## H-terminated Si(110) (one H per top Si atom) with 3.2 HF per nm² adsorbed, removal of one surface atom as SiF2(g), lateral cell area of 1.25 nm²
RPBE//r2SCAN+rVV10 results
remark: not checked against measurements; a rebuilt layer, which a real surface needn't reach; an upper bound
lowest removal energy found among the sites, with any ligands supplied by the surface: 1.42 eV